rMS-RPBEl predicts that the (100) surface of Mo2RhNi (I4/mmm) (7.5 Å film) has a calculated band gap of 0.0 eV.
r2SCAN+rVV10 predicts that the neutral O_i defect in MnFe3B4 (Pmm2) (32-atom cell, from the pure elements) (remark: doubtful: it includes the strain energy of another functional's geometry) has a formation energy of 3.5 eV.
r2SCAN predicts that Zn substituting for Mn in MnCo2Sn (Fm-3m) (1 in 8) has a lattice constant a of 5.961 Å, a mean distance from the doped site to its 8 nearest neighbours of 2.573 Å and a change in volume per atom of 0.523 %.
MS-B86bl gives Pt3In (I4/mmm) a density of states within about 0.2 eV of the Fermi level of 0.933 states/eV per atom and a mean Fermi velocity of 3.221 10⁵ m/s.
mBEEF gives Pt substituting for Ge in Cu2ZnGeTe4 (I-42m) (1 in 4) (remark: doubtful: it includes the strain energy of another functional's geometry) a substitution energy of 0.3 eV.
PBEsol gives Ti6V6MnCu2 (Fmmm) a longitudinal speed of sound in a polycrystal of 6.078 km/s, a transverse speed of sound in a polycrystal of 2.871 km/s and an elastic Debye temperature of 401.0 K.
r2SCAN gives the neutral Zn_Hg defect (site 1 of 2) in HgZnSe2 (P1) (32-atom cell) a mean outward shift of the defect site's first shell of neighbours of -0.178 Å and a largest shift of a host atom of 0.197 Å.
HSE06 gives Ga substituting for Ge in Hf3Ge (P1) (1 in 8) a density of states within about 0.4 eV of the Fermi level of 0.638 states/eV per atom.
PBEsol predicts that Cs2BaCd2S4 (C2/m) has a formation energy of -1.2 eV per atom.
PBEsol predicts that the (100) surface of TiPt2Cu (I4/mmm) (7.8 Å film) has a calculated band gap of 0.0 eV.
SevenNet-0 (machine-learned potential) gives ZrPtGe (P6_3mc) a lowest optical phonon at the zone centre (negative if imaginary) of 61.05 cm⁻¹.
r2SCAN gives Ag substituting for Pt (next to 1 Au, 10 Pt and 1 Sn) in Pt4AuSn (P21/m) (1 in 16) a substitution energy of 0.0 eV.
PET-OMAD-S (machine-learned potential) predicts that Ba2Sr2Cu (P4/mmm) has an elastic constant C44 of 10.91 GPa and a Poisson's ratio (Hill average) of 0.203.
WC gives the neutral V_Pd defect (next to 2 Al and 10 Pd) in Pd7Al (Fm-3m) (32-atom cell) a density of states within about 0.4 eV of the Fermi level of 1.135 states/eV per atom.
vdW-DF-C09 gives the (010) surface of SnZnGe2O6 (C2/c) (10.2 Å film) an ionization potential of 6.1 eV.
N12 gives the (11-20) surface of Au6AgSn8 (R-3) (8.1 Å film) (remark: doubtful: it includes the strain energy of another functional's geometry) a surface energy of 0.5 J/m².
Measurements on MgSe (zinc blende, F-43m) find a band gap of 4.05 eV (300 K). M06-SX predicts that rock salt MgSe (Fm-3m) has a calculated band gap of 3.1 eV.
PBEsol gives a (10-11) film of MgPd6Ga8 (about 12 Å thick (on the ordered crystal's own axes), with Al for the outermost Ga) a work function of 4.5 eV.
PBEsol gives the (010) surface of NiV2O6 (Amm2) (5.3 Å film) a largest spin moment on one atom of 1.378 μB.
PBEsol gives TiAgAuGa (P4/nmm) a formation energy of -0.2 eV per atom.
r2SCAN-L predicts that Rh substituting for Ti in 1T-TiS2 (P-3m1) (1 in 9) (remark: doubtful: it includes the strain energy of another functional's geometry) has a substitution energy of 3.4 eV.
PBEsol predicts that V7Pd (Im-3m) (remark: doubtful: the average over energy may be far from the value at the Fermi level itself, and can even change the other way) has a density of states within about 0.4 eV of the Fermi level of 1.250 states/eV per atom.
SOGGA predicts that Ta2TiNb3Pt2 (C2) has a formation energy of -0.5 eV per atom.
r2SCAN+D3(BJ)-ATM gives the Sn_Bi defect in SrBiNO5 (P1) (1 in 4) a substitution energy of 0.3 eV.